DFT results

When the point defect Co_Si in 4H-SiC (P6_3mc) (4H polytype, charge 0, spin 1/2, on the hexagonal site of Si, about Cs symmetry, nucleus: C with 3 Si at 1.88 to 1.90 Å and 1 Co at 1.93 Å, 1.93 Å from the atom with the most spin) is calculated with r2SCAN on HSE06 geometries (remark: may be spin-contaminated; in a test radical the isotropic part was over 25% off the all-electron value), the isotropic ¹³C hyperfine coupling a is -15.7 MHz and the axial ¹³C hyperfine coupling b (A∥ = a + 2b) is -5.39 MHz.
We ran DD-PBE0 on HSE06 geometries on the point defect Va_C in C (Fd-3m) (charge +1, spin 1/2, about C2v symmetry, nucleus: C with 4 C at 1.53 to 1.55 Å, 2.42 Å from the atom with the most spin, mean of 2 alike) and found that its isotropic ¹³C hyperfine coupling a is 25.0 MHz, its axial ¹³C hyperfine coupling b (A∥ = a + 2b) is 4.08 MHz and its net spin on the atom (in its Voronoi cell) is 0.031 electrons.